o-ZrO2 (Pca21) with 6.25 cation % La filled layer by layer into adjacent cation planes stacked along [001] and compensating vacancies at 1.56% of the O positions (supercell of Zr30La2O63, σ_ij = 0 for all components) was studied in r2SCAN+rVV10, where its density equals 6.046 g cm⁻³ and its ω_eff of the polar phonons equals 291 1/cm.

solid Ti(C5H4SiMe3)(C7H7) (C5H4SiMe3 has SMILES C[Si](C)(C)c1cc[cH-]c1, C7H7 has SMILES C1=CC=C[CH-]C=C1) (molecular solid in P21/c, primitive cell of 4 formula units, assumed to pack like the corresponding zirconium compound) was studied in rev-vdW-DF2, where its density equals 1.325 g cm⁻³, its lattice parameter (unique axis) equals 10.934 Å and its lowest optical phonon frequency ω_opt(Γ) equals 22 1/cm.

wz-AlN:Ca,Ti with 16.7% Ca and 16.7% Ti as percentages of all cation sites (stress-free, Al32Ca8Ti8N48 SQS supercell, one configuration) was studied in r2SCAN+rVV10, where its density equals 3.323 g cm⁻³, its effective frequency of polar phonons polarised perpendicular to c equals 579 1/cm and its effective polar phonon frequency along c equals 497 1/cm.

Ca-doped polar orthorhombic HfO2 (Pca2₁) with Ca on 3.12% of cation sites and charge-compensating vacancies on 1.56% of O sites ((111)-oriented film at 0% biaxial strain, single Hf31CaO63 special quasirandom structure) was studied in r2SCAN+rVV10, where its density equals 10.258 g cm⁻³ and its ω_eff of the polar phonons equals 307 1/cm.

tetragonal (P42/nmc) ZrO2 with N on 3.12% of the anion sites and F on 3.12% of the anion sites (supercell of Zr32O60N2F2, σ_ij = 0 for all components) was studied in r2SCAN+rVV10, where its density equals 6.062 g cm⁻³ and its ω_eff of the polar phonons equals 195 1/cm.

solid Hf(C14H18Si2)(NEt2)2 (C14H18Si2 has SMILES C[Si]1(C)c2ccc[c-]2[Si](C)(C)c2ccc[c-]21) (molecular solid in P21/c, primitive cell of 4 formula units, assumed to pack like the corresponding zirconium compound) was studied in rev-vdW-DF2, where its density equals 1.646 g cm⁻³ and its lattice parameter (unique axis) equals 9.060 Å.

Within PBEsol, randomly placed Si atoms on Ti sites in TiN in Fm-3m (2.9 per 100 lattice sites, or 6% of the Ti sites) is found to have a density of 5.45 g cm⁻³ and a volume dilatation referred to a perfect lattice of as many sites (uncertain by no less than 0.5 percentage points) of -0.8 %.

Si randomly substituted for Mo in MoSi2 (molybdenum disilicide) in I4/mmm (37% of Mo sites, equivalent to 12.2 per 100 total lattice sites) was studied in PBEsol (remark: the lattice partly rebuilt itself on relaxing), where its density equals 5.05 g cm⁻³ and its volume dilatation referred to a perfect lattice of as many sites (uncertain by no less than 0.5 percentage points) equals 5.3 %.

Randomly distributed Sc vacancies in Al3Sc (scandium trialuminide) in Pm-3m (23% of Sc sites, equivalent to 5.8 per 100 total lattice sites) was studied in PBEsol, where its density equals 2.90 g cm⁻³ and its volume dilatation referred to a perfect lattice of as many sites (uncertain by no less than 0.5 percentage points) equals -2.4 %.

Within r2SCAN+rVV10, polar orthorhombic (Pca21) HfO2 with Sn on 6.25% of the cation sites ((111)-oriented film at -2% biaxial strain, single Hf30Sn2O64 special quasirandom structure) is found to have a density of 10.626 g cm⁻³ and an ω_eff of the polar phonons of 326 1/cm.

t-phase HfO2 (P42/nmc) with 12.5% Al (cation-site basis) and 3.12% compensating O vacancies (O-site basis) (polar-phase (001) in-plane lattice, ε_∥ = 0%, this phase in its lowest-energy epitaxial orientation, single quasirandom Hf28Al4O62 supercell) was studied in r2SCAN+rVV10 (remark: the tetragonal cell is distorted, and is tetragonal only on average), where its density equals 9.663 g cm⁻³ and its ω_eff of the polar phonons equals 272 1/cm.

solid Ti2(C4H11N)4(NtBu)2Cl4 (C4H11N has SMILES CC(C)(C)N) (crystal of discrete molecules packed in P21/c, 2 f.u. in the primitive cell) was studied in rev-vdW-DF2, where its density equals 1.268 g cm⁻³ and its lattice parameter (unique axis) equals 10.306 Å.